* PtNi3CuAl3 in No. 99: HSE06 density of states within about 0.4 eV of the Fermi energy 0.279 states/eV per atom
* Ta2Nb2Mn in No. 139, (101) facet, film thickness 12.4 Å: PET-OMat-S (machine-learned potential) surface energy 2.50 J m⁻²
* MgV2O4 in No. 141, Ag atom occupying a Mg lattice site (Ag_Mg), 1 out of 4: PBEsol (remark: not the ground state) density of states within about 0.4 eV of the Fermi energy 0.635 states/eV per atom, spin polarization around the Fermi energy 77.77 %, total spin magnetic moment of the cell 14.52 Bohr magnetons, maximum local spin moment 1.462 Bohr magnetons
* Li2MnBr5 in No. 8, Ti atom occupying a Mn lattice site (Ti_Mn), 1 out of 4: PBEsol (remark: doubtful: the moment doesn't fit the electron count, so bands are partly filled on this k-mesh) total spin magnetic moment of the cell 4.333 Bohr magnetons, maximum local spin moment 3.881 Bohr magnetons
* Sc2Fe4SiGeC2 in No. 38: PBEsol enthalpy of formation -0.53 eV/atom
* Ba2Pd4Zn3Ga in No. 115, neutral Ga-on-Zn antisite defect (Ga_Zn) (4-fold site), simulation box of 30 atoms: r2SCAN density of states within about 0.4 eV of the Fermi energy 0.444 states/eV per atom
* K2SnSe3 in No. 2, neutral Se-on-Sn antisite defect (Se_Sn), pure-element reservoirs, 36-atom supercell: r2SCAN ΔEf 2.30 eV
* Mo2GaC in No. 160, (11-20) facet, film thickness 9.0 Å: N12 (remark: doubtful: it includes the strain energy of another functional's geometry) surface energy 2.59 J m⁻²
* HgTeCl in No. 2, freestanding sheet, N = 2 layers: HSE06+D3 cleavage energy Ecl 0.30 J m⁻²
* RhAl8 in No. 139, (101) facet, film thickness 10.7 Å: HSE06 workfunction 4.24 eV
* SrGe2I6, neutral I vacancy defect (Vac_I) (next to 3 Ge) in a sheet, simulation box of 27 atoms: HSE06 calculated largest Eg near the Fermi energy 1.493 eV, calculated E_gap (HOMO-LUMO) 0.633 eV, total spin magnetic moment of the cell 1 Bohr magnetons, maximum local spin moment 0.131 Bohr magnetons
* RuCu8Al3 in P3m1, neutral Al vacancy (next to 5 Cu and 3 Ru), 48-atom cell: r²SCAN+SOC density of states within about 0.4 eV of the Fermi energy 0.378 states/eV per atom
* pseudobrookite-type FeTi2O5, (001) facet, film thickness 10.0 Å: r²SCAN+rVV10 calculated band gap Eg 0.62 eV
* FeBi2 in No. 140, (101) facet, film thickness 8.7 Å: HSE06 (remark: doubtful) workfunction 3.90 eV
* BaPtAs2O8 in No. 12, neutral O vacancy defect (Vac_O) (site 3 of 3), pure-element reservoirs, 36-atom supercell: PBEsol ΔEf 2.19 eV
* TiPdNiAl in No. 216, (110) facet, film thickness 6.4 Å: PBEsol workfunction 4.28 eV
* hcp Co, Cr at a substitutional site (Cr_Co), 1 out of 36: BEEF-vdW (remark: doubtful: it includes the strain energy of another functional's geometry) substitution energy 0.42 eV
* W3Se5Te in No. 8: r²SCAN+D3(BJ) (remark: doubtful) electron effective mass 0.51 mₑ
* Fe8Al2Si in No. 12, (100) facet, film thickness 10.0 Å: HSE06 calculated band gap Eg 0.00 eV
* Sc3In2AlN6 in No. 25, neutral Al-on-In antisite defect (Al_In) (site 2 of 2), pure-element reservoirs, 48-atom supercell: BEEF-vdW (remark: doubtful: it includes the strain energy of another functional's geometry) ΔEf -2.60 eV
* Ti4RhAg in No. 123, (110) facet, film thickness 8.5 Å: optB88-vdW (remark: doubtful: it includes the strain energy of another functional's geometry) surface energy 2.24 J m⁻²
* Pd6AuZn in No. 123: r2SCAN lattice constant a 3.955 Å, lattice parameter c 7.704 Å
* AuCu3-type TbTl3, (111) facet, film thickness 5.4 Å: LDA+U (remark: not the ground state; doubtful: the cells may be in different spin or electronic states, so their differences needn't come from the stated change) density of states within about 0.2 eV of the Fermi energy 0.823 states/eV per atom, spin polarization around the Fermi energy 21.42 %, maximum local spin moment 6.031 Bohr magnetons
* LaSc2In3 in P4/mmm, (101) surface, 10.3 Å film: HSE06 calculated band gap Eg 0.00 eV